- CaRhGe2 (calcium rhodium germanide) (C2/m, No. 12), neutral Ge-site vacancy (V_Ge) (site 3 of 3), 32-atom cell, chemical potentials of the pure elements: PBEsol formation energy 1.96 eV
- Pd-Ni-Sn compound PdNi2Sn (P4/mmm, No. 123), Cd substituting for Pd (Cd_Pd), 1 of 8 replaced: PBEsol substitutional energy 1.00 eV
- In2GaAl3As6 (indium gallium aluminum arsenide) (P1, No. 1), Ge substituting for Ga (Ge_Ga), 1 of 4 replaced: PET-MAD-S 1.6 (machine-learned potential) substitutional energy 0.92 eV
- Sn3TiS6Se2 (R-3m, No. 166), neutral Li in an interstitial position (Li_i), 24-atom cell, chemical potentials of the pure elements: PET-OMat-S+D3(BJ) (machine-learned potential) formation energy -2.57 eV
- Zr-Co-Sn compound Zr2Co2Sn (Cmmm, No. 65), (100) facet, 5.8 Å slab: PBEsol vacuum work function 4.02 eV
- IrLaGeN, (100)-oriented film, about 10 Å thick, orientation given in the ordered crystal's axes, with cobalt in place of the outermost iridium: r2SCAN vacuum work function 2.93 eV
- SnKFI2 (P2_1/m, No. 11), nanosheet, 2L: TM calculated minimum direct band gap 2.830 eV
- Ti3VSi2Ge2 (Pmmm), neutral V-on-Ti antisite (site 2 of 3), 32-atom cell: mBEEF near-Fermi-level density of states (DOS, window half-width ≈ 0.4 eV) 0.595 states/eV per atom